Formula & Symmetry & Case & Theory & Remark & Result \\
\hline
Rb3AgI4 & Cmmm & - & DFT-PBEsol & - & mean electron effective mass 0.32 m_e \\
ZnHg3Se2Te2 & Cmm2 & on the lattice of CdHg3Se2Te2 & DFT (LDA) & - & computed band gap 0.00 eV \\
SrInSn & P63mc & with the lattice vectors of SrHgSn & r²SCAN+rVV10+SOC & - & density of states within about 0.2 eV of the Fermi level 0.738 states/eV per atom \\
ordered Mg0.25Zn0.75S & P-43m & - & PET-MAD-S 1.6 (machine-learned potential) & - & volume 20.3 Å³/atom \\
PdAlTe4 & C2/m & - & DFT-r2SCAN & - & lowest optical phonon at the zone centre (negative if imaginary) 66.30 cm⁻¹ \\
Mg3Zn3GeO8 & C2/m & - & DFT-r2SCAN & - & mean electron effective mass 0.30 m_e \\
HfNbCu & P4/nmm & - & DFT-HSE06 & - & formation energy -0.09 eV/atom \\
ZnNb2B6 & P6/mmm & - & PET-OMat-S (machine-learned potential) & - & elastic constant C44 118.4 GPa; Poisson's ratio (Hill average) 0.253; longitudinal speed of sound in a polycrystal 8.167 km/s; transverse speed of sound in a polycrystal 4.696 km/s; elastic Debye temperature 738.8 K \\
CaLaPdCu & Amm2 & - & DFT-PBEsol & - & transverse speed of sound in a polycrystal 1.847 km/s; elastic Debye temperature 215.2 K \\
PbSi3CGe3 & Amm2 & - & DFT-PBEsol & - & density of states within about 0.2 eV of the Fermi level 0.274 states/eV per atom \\
LuTi2Mn3 & P4/mmm & - & DFT-PBEsol & - & volume 14.4 Å³/atom \\
Pb4CdTe5 & R-3m & - & DFT-r2SCAN & - & mean electron effective mass 0.15 m_e \\
HfTi2IrAu2Al3 & Amm2 & - & WC & - & density of states within about 0.2 eV of the Fermi level 0.669 states/eV per atom \\
CaSiF6 & Fm-3m & - & SevenNet-0 (machine-learned potential) & - & bulk modulus 61 GPa \\
CaPb2SnTe4 & P2/m & uniaxially strained by +2.4% along [001], zero transverse strain & optPBE-vdW & - & energy relative to the unstrained cell 3.934 meV/atom; uniaxial stress, positive in tension 1.493 GPa \\
rock-salt ScSe & Fm-3m & - & vdW-DF-cx & - & computed band gap 0.00 eV \\
PtPd6Au & Fm-3m & - & EAM (force field) & - & volume 14.9 Å³/atom \\
PdSn2 & Pnnm & - & DFT-PBEsol & - & bulk modulus 85 GPa \\
NbTi2SiC4 & P3m1 & - & DFT-r2SCAN & - & volume 12.7 Å³/atom \\
HfGeN2O & I4mm & - & DFT-PBEsol & - & lowest optical phonon at the zone centre (negative if imaginary) 145.1 cm⁻¹ \\
Ca2OS & R-3m & - & DFT-PBEsol & without LO-TO splitting & highest zone-center phonon frequency 351 cm-1 \\
ordered Sn0.5Si0.25Ge0.25 & Imm2 & - & GFN1-xTB (tight binding) & - & shear modulus (Hill average) 19.88 GPa; Young's modulus (Hill average) 54.33 GPa; highest zone-centre vibration of the computed cell 377.9 cm⁻¹; energy of mixing from SnGe and SnSi in the P-6m2 structure -69.80 meV/atom; Poisson's ratio (Hill average) 0.367; Vickers hardness (empirical estimate) 3.001 GPa \\
Y2Ga2Al3As7 & R3m & - & r²SCANh & - & computed band gap 1.70 eV \\
NaCl-type InTe & - & under biaxial strain of +2.4% in the (111) plane & DFT-r2SCAN & doubtful & energy relative to the unstrained cell 6.679 meV/atom \\